Calculated properties

Task: estimate the rev-vdW-DF2 result for the hafnium telluride HfTe2 (space group Pa-3).
Answer: bulk modulus K 70 GPa